[RPBE] tetragonal AuCo (P4/mmm, tetragonal): electronic density of states near the Fermi level (within about 0.4 eV) = 1.418 states/eV per atom, spin polarization P close to the Fermi level = -79.39 %, GH = 36.38 GPa, E_Hill = 100.8 GPa, highest spin moment of any atom = 1.852 Bohr magnetons, Poisson's ratio (Voigt–Reuss–Hill average) = 0.385
[DFT-PBE] monoclinic GaInS3 (Cm, monoclinic), Ti(Ga), x_Ti = 25%: a = 13.07 angstrom, unit-cell edge length b = 3.893 angstrom, lattice parameter c = 5.612 angstrom, ⟨d⟩ from the doped site to its 4 NNs = 2.345 angstrom, relative change in mean atomic volume = 1.905 %
[r2SCAN+rVV10] α-caesium chloride, neutral F(i), supercell of 32 atoms: net spin magnetic moment per cell = 1 Bohr magnetons, highest spin moment of any atom = 0.408 Bohr magnetons
[AM05] orthorhombic bismuth selenide chloride (BiSeCl) (Pnma, orthorhombic), (001) surface, t_film = 7.5 Å: calculated min. direct gap = 1.933 eV
[DFT (LDA)] orthorhombic MoW2Si6 (Immm, orthorhombic) (remark: doubtful: it includes the strain energy of another functional's geometry): formation energy = -0.48 eV/atom
[PBE+D3(BJ)] TiSSe (P63mc): formation energy = -1.13 eV/atom
[DFT (LDA)] monoclinic SnZrSSe3 (Cm, monoclinic) (remark: doubtful: the gap is so narrow that the bands may be inverted): directionally averaged hole effective mass (harmonic mean) = 0.359 m₀
[DFT-PBEsol] tetragonal SnZnIrRu (P4mm, tetragonal): calculated band gap Eg = 0.00 eV
[DFT (LDA)] tetragonal TlInSe2 (I4/mcm), Mg substituting for Tl, 25% Mg (remark: doubtful): net spin magnetic moment per cell = 0.000 Bohr magnetons, highest spin moment of any atom = 0.000 Bohr magnetons
[DFT-PBEsol] chalcopyrite zinc silicon diarsenide, Al(Si), sublattice concentration 1/8: ΔE_sub = -0.02 eV
[DFT-PBE] Co2NiSi6 (P-3m1), neutral Co vacancy, 36-atom cell: average outward breathing displacement of the defect's nearest neighbours = -0.064 angstrom, maximum atomic displacement in the host lattice = 0.188 angstrom
[DFT (LDA)] MgZnTe2 (P3m1), (11-20) surface, 8.8 Å film (remark: doubtful: it includes the strain energy of another functional's geometry): surface energy = 0.36 J/m^2